Calculated properties

K₄CdCl₆ (space group #167), neutral Vac_K defect (8-fold site), supercell of 44 atoms | DFT-HSE06 (remark: doubtful: the k-mesh, or the interpolation on it, may be too coarse) | theoretical widest gap near the Fermi level: 5.287 eV | theoretical gap between filled and empty levels: 0.081 eV
Pd₅AuIn₃ (space group #193), Zn_Pd defect (14-fold site), 1 in every 20 substituted | DFT-PBEsol | density of states within about 0.4 eV of the Fermi level: 0.359 states/eV per atom
Ta₃MoIr₈Co₄ (space group #8) | MACE-MPA-0 (machine-learned potential) | volume: 14.1 Å³/atom
MgSn2Sb2 (space group Cmc21), (100) surface, 4.7 Å film | DFT-HSE06 (remark: doubtful: this k-mesh is coarse for a metal) | ionization energy: 4.47 eV
AuInBi (space group #12) | OFR2 | density of states within about 0.4 eV of the Fermi level: 0.373 states/eV per atom
Ba2MgGa4Al3 (space group C222) | DFT-r2SCAN | density of states within about 0.4 eV of the Fermi level: 0.291 states/eV per atom
TiVAl2 (space group I4/mmm), (100) surface, 7.7 Å film | r2SCAN+D3(BJ)-ATM | density of states within about 0.2 eV of the Fermi level: 0.662 states/eV per atom
Rh₅Ni (110) (space group #123), 7.5 Å thick film | HSE12 (remark: doubtful: it includes the strain energy of another functional's geometry) | surface energy: 2.83 J/m2
Cs4AgI3 (space group Cmmm), Cu substituting for Ag, 1 in 4 | DD-RSH-CAM | theoretical widest gap near the Fermi level: 3.619 eV | theoretical gap between filled and empty levels: 3.619 eV
ZrTi2Ni9 (space group R-3m) | DFT (LDA) | density of states within about 0.4 eV of the Fermi level: 0.337 states/eV per atom
V₃MnO₈ (space group #5), neutral Va_V defect (site 2 of 2), supercell of 24 atoms | DFT-HSE06 (remark: not the ground state) | density of states within about 0.4 eV of the Fermi level: 0.062 states/eV per atom | spin polarisation near the Fermi level: 76.79 % | net spin moment of the cell: 7 μB | largest spin moment on one atom: 2.475 μB
2H-VSe₂, two-dimensional structure, 3 ML | HSE06+D3(BJ) (remark: doubtful) | electron affinity: 5.44 eV
ordered Sn₀.₁₂₅Ge₀.₇₅Si₀.₁₂₅ (space group #38), neutral Vac_Ge defect (site 1 of 4), 32-atom simulation cell, with respect to the elemental phases | PET-OMat-S (machine-learned potential) | defect formation energy: 1.98 eV
MgRuO₃ (space group #182) | N12 | volume: 10.7 Å³/atom
BaLaZn2Si2 (space group P-3m1) | DFT-r2SCAN | lattice constant a: 4.271 Å | lattice constant c: 9.346 Å | density: 5.210 g/cm³ | mean distance to the nearest neighbour: 2.775 Å | shortest distance between two atoms: 2.466 Å
ordered Sn₀.₂Ge₀.₈ (101) (space group #88), 9.9 Å slab, dangling bonds saturated with H | DFT-HSE06 | ionization energy: 4.88 eV